Simulation summary

When Si: silicon with 1 B added and 4 Si removed, in charge state −2, structure 2a864a is calculated with r2SCAN meta-GGA, the energy relative to the starting structure is -0.77 eV.